- In3GaO6 [R3, no. 146]: r2SCAN theoretical Eg 1.75 eV
- Sr3ZrTi2O9 [P4/mmm], +1.6% biaxial strain in the (001) plane: PBE cell parameter a 4.101 angstrom, cell length c 11.91 angstrom, mass density 4.923 g cm⁻³, mean nearest-neighbour (NN) spacing 2.154 angstrom, minimum first-shell distance around O 1.911 angstrom, longest O bond length in the first coordination shell 2.110 angstrom
- BaLaAlO4 [I4mm, no. 107]: PBE (remark: doubtful) reciprocal of the direction-averaged inverse hole effective mass 1.367 m_0
- δ-MgB2H8, (100) in-plane biaxial strain of +1%, no out-of-plane cell relaxation: PBEsol reciprocal of the direction-averaged inverse hole effective mass 1.952 m_0, E_strain 0.311 meV per atom, mean in-plane normal stress in the tension-positive convention 0.611 GPa
- Sr6PbSnO2 [P4/mmm, no. 123]: r2SCAN theoretical Eg 0.00 eV
- B1 aluminum nitride: PBEsol mass density 4.118 g cm⁻³, mean nearest-neighbour (NN) spacing 2.022 angstrom, cell parameter a 4.044 angstrom, mean distance d_avg of the 6 nearest atoms from the Al site 2.022 angstrom; vs observed: a = 4.045 Å (rock-salt (B1), X-ray powder diffraction); AlN (wurtzite, P63mc): density = 3.25 g/cm³ (300 K)
- Si2GeN4 [P2_1/m, no. 11]: WC reciprocal of the direction-averaged inverse hole effective mass 1.082 m_0
- CdZn2SeTe2 [Cm, no. 8], ε_biax = -2.4% in the (010) plane: PBE0@PBE theoretical minimum vertical band gap 2.312 eV
- CrMoO6 [Amm2, no. 38], 6 GPa: r2SCAN (remark: doubtful) reciprocal of the direction-averaged inverse hole effective mass 1.439 m_0
- Ge2Si [P3m1]: r2SCAN theoretical minimum vertical band gap 0.900 eV
- B4AlNAs4 [R3m, no. 160]: r2SCAN mean atomic volume 13.2 A^3/atom
- Fe3CoPt3 [Cm, no. 8]: PBEsol mean distance d_avg of the 12 nearest atoms from the Pt site 2.657 angstrom